Calculated properties

At the PBEsol ΔSCF on HSE06 geometries level, a Hf atom (bonded to 4 O at 1.95 to 2.09 Å and 2 F at 2.11 to 2.24 Å; bonded to the added F; 0.6 Å into the amorphous HfO2 from the interface) at an O vacancy with added 2 F (charge 0; 0.8 Å into the amorphous HfO2 from the interface) in a stack of amorphous HfO2/amorphous SiO2 heterostructure (remark: atoms' shifts narrowly missed their lab check; one small model of the interface; includes a wider rearrangement of the stack; the frozen core made Hf's shifts 21% too large in test molecules) shows a Hf 4f BE shift vs. the same atom without the defect of 0.59 eV, an initial-state term of ΔEB(Hf 4f) relative to the same atom in the defect-free model of 0.51 eV and a final-state relaxation contribution to the Hf 4f BE shift vs. the same atom with no defect of 0.08 eV.
At the PBEsol ΔSCF on HSE06+D3(BJ) geometries level, a Hf atom (bonded to 5 O at 1.90 to 2.12 Å; 2.2 Å from the defect's centre; 5.2 Å into the amorphous HfO2 from the interface) at an O vacancy (charge +2; 3.1 Å into the amorphous HfO2 from the interface) in a stack of a-HfO2-coated MoS2 monolayer (remark: atoms' shifts narrowly missed their lab check; one small model of the interface; the frozen core made Hf's shifts 21% too large in test molecules) shows a Hf 4f BE shift vs. the same atom without the defect of 0.71 eV, an initial-state term of ΔEB(Hf 4f) relative to the same atom in the defect-free model of 0.75 eV and a final-state relaxation contribution to the Hf 4f BE shift vs. the same atom with no defect of -0.04 eV.